Q: What does PBE+D3(BJ) give for hexagonal ReSTe (P6₃mc)?
A: The density of states within about 0.2 eV of the Fermi energy is 0.765 states/eV per atom, the arithmetic mean of the Voigt and Reuss shear moduli is 33.79 GPa, the aggregate Young's modulus Y (VRH) is 84.96 GPa, the second-order elastic constant C11 is 143.4 GPa, the second-order elastic constant C12 is 27.53 GPa and the second-order elastic constant C13 is 34.84 GPa.

Q: What does DFT-PBEsol give for a (311) thin film of Au (thickness ≈ 12 Å)?
A: The density of states within about 0.2 eV of the Fermi energy is 0.305 states/eV per atom.